First-principles data

ordered Mg<sub>0.25</sub>Zn<sub>0.75</sub>WN<sub>2</sub> [C2/m, No. 12] by PBEsol -> atomic volume 9.8 Å³/atom
TaNb<sub>2</sub>Ge<sub>2</sub> [P4/mbm, No. 127] by PET-OMAD-S (machine-learned potential) -> atomic volume 16.3 Å³/atom